Computed values

Q: What does r²SCAN ΔSCF on r²SCAN+rVV10 geometries give for a surface Ta atom (bonded to H and 5 N; 0.5 Å below the adsorbate-free surface's top heavy atom) beside adsorbed atomic H on clean cubic TaN(100) in a distorted geometry (areal coverage of 0.65 per square nanometer) (remark: its lab check passed, but had no case like this; the thin slab distorts; the surface is metastable, as it has a lower form; the slab is probably too thin, so it may be 0.4 eV off; its calibration, in a metal, may not carry over)?
A: The Ta 4f7/2 core-level binding energy relative to EF (calibrated against one experimental peak) is 23.73 eV.

Task: estimate the RPBE ΔSCF on r²SCAN+rVV10 geometries result for a surface Ta atom (bonded to 2 H and 10 Ta, and to 2 Si of the adsorbate; 0.1 Å above the adsorbate-free surface's top heavy atom) beside reacted Si2H6 (split into H2Si2 (on Ta) and 4 × H (on Ta)) on bare Ta(110) slab (areal coverage of 0.81 per square nanometer) (remark: its lab check passed, but had no case like this; other products may be lower).
Answer: Ta 4f7/2 core-level binding energy relative to EF (calibrated against one experimental peak) 22.07 eV and ΔEB(Ta 4f7/2) relative to the substrate line 0.51 eV